Simulation summary

MgZn2O3 in R3 | GGA-PBE | E_f: -1.9 eV atom⁻¹
WC-type molybdenum mononitride(11-20) surface, slab thickness = 4.3 Å | GGA-PBEsol | workfunction: 4.2 eV [experiment: MoN (phase not stated): work function = 5.33 eV (capacitor top electrode material)]
Ge3Si8P in P1, pair arrangement: intermediate | GFN1-xTB (tight binding) (remark: doubtful: the cells may differ in a second way, such as a distortion that only some of them made, so their differences needn't come from the stated change) | defect pairing energy (negative when pairing is favourable): -0.107 eV
CaIn2Si2 in P4mm, Mg substituting for In, 12.5% Mg | GGA-PBEsol (remark: doubtful) | density of electronic states g(E) within roughly 0.4 eV on either side of the Fermi level: 0.230 states/eV per atom
CuTeBr in Fddd, freestanding sheet, layer number N = 1 | PBE+D3(BJ) | theoretical bandgap: 0.8 eV [experiment: bulk CuTeBr (I41/amd): optical gap = 1.4 eV (single crystal, 298 K, spectral reflectance)]
Si5C3 in P-43m, neutral interstitial silicon, simulation box of 32 atoms | r²SCAN+rVV10 | theoretical energy gap between occupied and unoccupied states: 0.056 eV
HfZrTiS6 in R3, freestanding sheet, number of layers: 2 | DFT-LDA | me*: 0.53 m0
Ge2Si3 in C2/m, magnesium substitutional on silicon (site 2 of 3), on 1 of 18 sublattice sites | GFN1-xTB (tight binding) | theoretical energy gap between occupied and unoccupied states: 0.000 eV